When Ag3Cl2Br (space group P-6m2, no. 187) (at the lattice parameters of Na3Cl2Br) is calculated with DFT (PBE), the lowest zone-center optical phonon frequency (negative if imaginary) is -52.53 1/cm.
We ran PBE+D3(BJ) on CaC2-type barium peroxide (biaxially strained by +1.6% in the (100) plane) and found that its lowest zone-center optical phonon frequency (negative if imaginary) is 139.1 1/cm, its ⟨ε_∞⟩ is 3.520 and its polarization-averaged long-wavelength refractive index is 1.876. Experimentally, unstrained BaO2 (I4/mmm) has a refractive index of 1.85 (at 589 nm, greatest principal value).
When ScAl3O6 (space group R3) is calculated with hybrid DFT (HSE06), the calculated E_g is 7.21 eV.
When ErFe2As2 (space group P4/nmm, no. 129) is calculated with DFT (PBE), the cell volume per atom is 15.6 Å³ per atom.
When GeSc2Se2Te2 (space group Imm2) (-3.6% uniaxial strain along [001]) is calculated with RPBE, the calculated E_g (direct) is 0.389 eV.
When TaNbO5 (space group Pm, no. 6) (biaxially strained by +2% in the (001) plane) is calculated with DFT (r2SCAN) (remark: doubtful), the hole eff. mass (directional harmonic avg.) is 2.217 m_0.
We ran DFT (PBE) on Y3Ni8B6 (space group Fmmm) and found that its largest atomic spin magnetic moment is 0.000 μB.
When Sr2TiZrSe6 (space group P4/mmm, no. 123) is calculated with DFT (PBEsol), the ρ is 5.017 g cm⁻³, the average nearest-neighbor distance ⟨d_NN⟩ is 2.697 Å, the lattice constant a is 5.086 Å, the cell parameter along the c axis is 10.09 Å and the average distance from the Se site to its 2 nearest neighbors is 2.536 Å.
When Cd5Pb3Te8 (space group Cm, no. 8) is calculated with PET-MAD-S 1.6 (machine-learned potential) (remark: without LO-TO splitting), the maximum zone-center phonon frequency (no LO-TO splitting) is 165 1/cm.
We ran DFT (PBE) on ordered Sn0.5Ge0.5O2 (space group Pmn21, no. 31) (biaxially strained by -0.8% in the (001) plane) and found that its lattice constant a is 3.068 Å, its b-axis length is 9.265 Å, its cell parameter along the c axis is 4.677 Å, its ρ is 6.378 g cm⁻³, its average nearest-neighbor distance ⟨d_NN⟩ is 1.960 Å and its minimum first-shell coordination distance d_min of Sn is 2.038 Å.
We ran PET-OMAD-S (machine-learned potential) on ZnHgSTe (space group R3m) (remark: without LO-TO splitting) and found that its maximum zone-center phonon frequency (no LO-TO splitting) is 288 1/cm.
When GeScInSe4 (space group I-4m2) is calculated with DFT (PBEsol), the average DOS within approximately ±0.2 eV of the Fermi level is 0.216 states/eV per atom.